DFT results

DFT (PBEsol) predicts that BiYNa2Te3Se [Pm, monoclinic] has a formation energy per atom of -0.99 eV per atom.
r2SCAN meta-GGA gives PtAu [Pmmn, orthorhombic] a mass density of 19.87 g cm⁻³, an average nearest-neighbour interatomic distance of 2.807 Å, an a-axis lattice constant of 2.832 Å, a b lattice parameter of 3.944 Å, a c-axis lattice parameter of 5.865 Å and an average of the 11 shortest interatomic distances from the Pt site of 2.823 Å.
M05-2X predicts that β-SrCN2 [R-3m] has a computed Eg^dir of 7.671 eV.
r2SCAN meta-GGA predicts that Mg4SiGeO8 [I-4] has a frequency of the highest optical mode at Γ in the computed cell of 906.8 cm^-1 and a mixing enthalpy with respect to I-42d Mg2SiO4 and I-42d Mg2GeO4 of 5.058 meV per atom.
DFT (PBEsol) gives In2K [Imma, orthorhombic] (remark: without LO-TO splitting) a top zone-centre optical mode of 130 cm^-1.
HSE06+D3(BJ) gives PdSnS4 [C2/m] a computed E_gap of 0.99 eV.
DFT (PBEsol) gives SnSi5 [I-4m2, tetragonal] (at p = 1.5 GPa) a frequency of the lowest Γ-point optical mode (negative values denote imaginary frequencies) of 76.92 cm^-1, an average lattice thermal conductivity at 300 K of 37.45 W/(m·K), a 300 K lattice thermal conductivity (LTC) transverse to the c axis of 43.63 W/(m·K) and an orientation-averaged phonon thermal conductivity at 300 K for isotopically pure material of 40.48 W/(m·K).
HSE06 hybrid DFT predicts that Zn3CaO4 [R-3m, rhombohedral] has a computed Eg^dir of 3.370 eV.